Calculated properties

Compound; Space group; Case; experimental value; Theory; Result
tetragonal Hf2AgCd; P4mm, tetragonal; -; -; GGA-PBEsol; frequency of the lowest Γ-point optical mode (negative values denote imaginary frequencies) 91.11 cm⁻¹
orthorhombic MgZnO2; Pmn21, orthorhombic; biaxially strained by +0.5% in the (001) plane; -; GGA-PBEsol; "frequency of the lowest Γ-point optical mode (negative values denote imaginary frequencies) 73.66 cm⁻¹; mean electronic dielectric constant ε_∞ 3.691; directionally averaged long-wavelength refractive index 1.921"
trigonal TiCu; P3m1, trigonal; -; -; EAM (force field); frequency of the lowest Γ-point optical mode (negative values denote imaginary frequencies) 55.73 cm⁻¹
PdMnSi; P-62m; -; -; PET-OMat-S (machine-learned potential); frequency of the lowest Γ-point optical mode (negative values denote imaginary frequencies) 82.01 cm⁻¹
orthorhombic aluminum oxychloride; Pmmn, orthorhombic; -; -; PBE+D3(BJ); frequency of the lowest Γ-point optical mode (negative values denote imaginary frequencies) 121.3 cm⁻¹
fluorite cadmium fluoride; Fm-3m, cubic; biaxially strained by +1% in the (111) plane; unstrained CdF2 (fluorite, Fm-3m): electronic permittivity = 2.4, refractive index = 1.576 (single crystal, at 589 nm); GGA-PBE; "frequency of the lowest Γ-point optical mode (negative values denote imaginary frequencies) 188.5 cm⁻¹; mean electronic dielectric constant ε_∞ 2.819; directionally averaged long-wavelength refractive index 1.679; signed birefringence (n_ε − n_ω) 0.003"
rhombohedral ScTaC2; R-3m, rhombohedral; biaxially strained by -0.8% in the (0001) plane; -; GGA-PBEsol; frequency of the lowest Γ-point optical mode (negative values denote imaginary frequencies) 195.0 cm⁻¹
monoclinic Ga2AlPAs2; Cm, monoclinic; -; -; PET-OMAD-S (machine-learned potential); frequency of the lowest Γ-point optical mode (negative values denote imaginary frequencies) 76.24 cm⁻¹
trigonal ScAlP2; P3m1, trigonal; at 1 gigapascals; -; GGA-PBE; "frequency of the lowest Γ-point optical mode (negative values denote imaginary frequencies) 71.32 cm⁻¹; mean electronic dielectric constant ε_∞ 8.805; directionally averaged long-wavelength refractive index 2.967"
K2AgGaF6; Fm-3m; -; -; PET-OMat-S+D3(BJ) (machine-learned potential); frequency of the lowest Γ-point optical mode (negative values denote imaginary frequencies) -85.06 cm⁻¹
monoclinic NbNiGe2Si2; C2, monoclinic; -; -; PET-OMat-S (machine-learned potential); frequency of the lowest Γ-point optical mode (negative values denote imaginary frequencies) -62.68 cm⁻¹
trigonal YScGaN3; P3m1, trigonal; -; -; GGA-PBE; "frequency of the lowest Γ-point optical mode (negative values denote imaginary frequencies) 82.07 cm⁻¹; mean electronic dielectric constant ε_∞ 9.693"